First-principles data

Compound	Symmetry	Case	Functional	Remark	Result
Ta4B3Sn	P6_3/mmc	-	DFT (r2SCAN)	-	length of lattice vector a 3.271 Å; c-axis lattice parameter 24.33 Å
MgCd2S3	Immm	Se substituting for S (site 2 of 2), 1 in 15	r2SCAN-L	doubtful: it includes the strain energy of another functional's geometry	energy of substitution 0.35 eV
CuHgInTe3	Cm	(010) surface, 4.4 Å film	hybrid DFT (HSE06)	-	calculated lowest direct bandgap 1.890 eV
SrCuGe	P-6m2	Li atom occupying a Cu lattice site (Li_Cu), 1-in-8 replacement	DFT (r2SCAN)	-	mean density of states in a window of roughly ±0.4 eV centred on EF 0.540 states/eV per atom
MgY2S3	I4/mmm	(001) face, 8.2 Å thick	hybrid DFT (HSE06)	-	mean density of states in a window of roughly ±0.2 eV centred on EF 0.458 states/eV per atom
Mo5Ag	P2/m	(100) face, 10.7 Å thick	DFT (r2SCAN)	-	E_vac − EF 3.85 eV
MgZrCo2	Fm-3m	(110) face, 8.6 Å thick	DFT (r2SCAN)	-	specific surface energy 2.08 J/m^2
YMnCrSi2	I-4m2	neutral Y-on-Cr antisite (Y_Cr), 25-atom supercell, referenced to the pure elements	DFT (r2SCAN)	-	ΔEf 1.90 eV
La3Al3Ga	Imm2	-	PET-MAD-S 1.6 (machine-learned potential)	doubtful: it relaxed to a cell whose proportions differ from the given one's by over 8%	polycrystalline transverse sound velocity 2.090 km s⁻¹; θD from the mean sound velocity 232.3 K
BaPd2Al9	P6/mmm	-	BLYP	-	mean density of states in a window of roughly ±0.4 eV centred on EF 0.357 states/eV per atom
Ge4Si3	I-4m2	neutral Ge vacancy (site 5 of 5), 70-atom cell, Si-rich	SevenNet-0 (machine-learned potential)	-	ΔEf 0.76 eV
Cr3MnGa2	P4mm	Ge substituting for Ga (next to 6 Cr, 4 Ga and 4 Mn), 1 in 8	hybrid DFT (HSE06)	doubtful: it includes the strain energy of another functional's geometry	energy of substitution 0.27 eV
TiV2WN2	Imm2	(010) face, 4.2 Å thick	DFT (r2SCAN)	-	mean density of states in a window of roughly ±0.2 eV centred on EF 0.477 states/eV per atom
Sn2SiGeO8	I-4m2	-	SevenNet-0 (machine-learned potential)	-	E_form -1.84 eV/atom
Cu4As	I4/m	(110) face, 12.3 Å thick	BEEF-vdW	-	mean density of states in a window of roughly ±0.2 eV centred on EF 0.259 states/eV per atom
W4STe7	P3m1	neutral Te vacancy (site 7 of 7), 36-atom cell, from the pure elements	r2SCAN+rVV10	-	ΔEf 2.70 eV
TiTaC	R3m	Zr atom occupying a Ta lattice site (Zr_Ta) (site 1 of 2), 1-in-8 replacement	DFT (r2SCAN)	-	mean density of states in a window of roughly ±0.4 eV centred on EF 0.591 states/eV per atom
Sc2ZrS3	P63/mmc	neutral S vacancy (next to 6 Sc), 36-atom cell	vdW-DF-C09	-	mean density of states in a window of roughly ±0.4 eV centred on EF 0.485 states/eV per atom
Mg4Ag5Zn	P4/mmm	(110) face, 4.6 Å thick	hybrid DFT (HSE06)	doubtful: it includes the strain energy of another functional's geometry	specific surface energy 0.84 J/m^2
BaGeAs	P-6m2	-	optB88-vdW	-	mean density of states in a window of roughly ±0.2 eV centred on EF 0.423 states/eV per atom; mean magnitude of the group velocity on the Fermi surface 6.767 10⁵ m/s
rock-salt zirconium carbide	Fm-3m	B atom occupying a C lattice site (B_C), 1-in-16 replacement	PET-OMat-S (machine-learned potential)	-	energy of substitution 1.19 eV
Ba4Pd2Au	R-3m	-	DFT (r2SCAN)	-	cell volume per atom 33.8 Å3/atom
La2AgCu	Pmn21	(100) surface, 9.4 Å film	BEEF-vdW	doubtful: it includes the strain energy of another functional's geometry	specific surface energy 0.90 J/m^2
Hf2TiS6	-	neutral Ti vacancy (V_Ti) in a sheet, 36-atom simulation cell	hybrid DFT (HSE06)	doubtful	total spin moment ms of the cell 4 μB